Hf adatom on Ag(111) / RPBE (remark: the same calculation in r2SCAN+rVV10 missed its lab check on barriers; functionals disagree on its spin) / lowest hopping diffusion barrier: 0.031 eV
fluorinated rutile SnO2(110), with 9.3 F per nm², ligand transfer F* + HBr → Br* + HF, which hands Br to a top Sn atom (originally bonded to 5 O and 1 F), 1.29 nm² cell / r²SCAN+rVV10 (remark: sensitive to the slab's thickness) / length of the newly formed Br-Sn bond in the product: 2.46 angstrom
B adatom on Hf(0001) / DFT (PBEsol) / nearest-neighbor Hf distance at the saddle point of the minimum-barrier hop: 2.21 angstrom / height h at the TS of the most favorable hop, above the top atom of the clean surface: 1.11 angstrom / abs(m_s) of the adatom from Hirshfeld partitioning, saddle point of the lowest-barrier hop: 0.00 μ_B
monoclinic zirconia (P21/c), Mg(Zr)-N(O), net charge +2, oxygen site of coordination number 3, defect symmetry C1 / HSE06 at r²SCAN's lattice / d_min(N–O) at the defect: 1.302 angstrom
monoclinic hafnium oxide (P21/c), La(Hf)-Ta(Hf), energetically preferred configuration in each charge state / HSE06 hybrid DFT (remark: the supercell may bias an open shell's anisotropy; its two charges lie on unlike sites or axes; not checked against measurements) / ε(+1/0) − E_VBM at ΔV/V = -1.5% (hydrostatic): 0.601 eV / ε(+1/0) − E_VBM at ΔV/V = +1.5% (hydrostatic): 0.636 eV / thermodynamic transition level ε(+1/0) relative to the valence band maximum under -2% biaxial strain in the (001) plane: 0.714 eV / thermodynamic transition level ε(+1/0) relative to the valence band maximum under +2% biaxial strain in the (001) plane: 0.525 eV / CTL (+1/0) referenced to the valence band edge at -1% strain, uniaxial loading along [100]: 0.674 eV / CTL (+1/0) referenced to the valence band edge at +1% strain, uniaxial loading along [100]: 0.537 eV
hydrogen abstraction from H2O* by acac*, yielding OH* and Hacac*, on Ir(100), Hacac: acetylacetone (enol), acac: acetylacetonate / optB88-vdW//rev-vdW-DF2 (remark: the same calculation in rev-vdW-DF2 missed its lab check) / E_TS − E_IS, with the reactants adsorbed separately as the initial state: 0.59 eV
amorphous In-Zn mixed oxide with a molar In-to-Zn ratio of 1:1, In atom (bonded to 5 O; to 6 O without the defect; 3.78 Å from the defect) at an O vacancy holding one H (charge +1; as H on metal; the missing O was bonded to 1 In and 2 Zn; nearest metals Zn at 1.8 Å, Zn at 1.9 Å, In at 2.4 Å, In at 3.4 Å and Zn at 3.5 Å) / r2SCAN meta-GGA (remark: not checked against measurements; a learned potential made the glass; without the cell's charged background, about 0.2 eV higher per unit of positive charge; with the core hole its sign may differ) / initial-state ΔBE(In 1s) vs. the In mean in the defect-free film: 0.05 eV / In 1s binding energy shift without final-state effects, relative to the same atom in the absence of the defect: -0.15 eV
beta-Ga2O3 (C2/m), C on O's site next to Ge on Ga's site, charge 0, spin 1/2, on the Ga site with 4 O at a mean 1.84 Å and the O site with 3 Ga at a mean 1.87 Å, about C1 symmetry, nucleus: C with 1 Ge at 1.83 Å and 2 Ga at 1.89 to 1.93 Å, part of the defect and with the most spin / HSE06 hybrid DFT / smallest-magnitude principal value of the ¹³C hyperfine tensor: 15.7 MHz / A(¹³C) principal value (second largest in magnitude): 16.2 MHz / ¹³C hyperfine principal value A_zz (largest in magnitude): 229 MHz / core spin-polarisation contribution to the ¹³C Fermi contact term: -82.6 MHz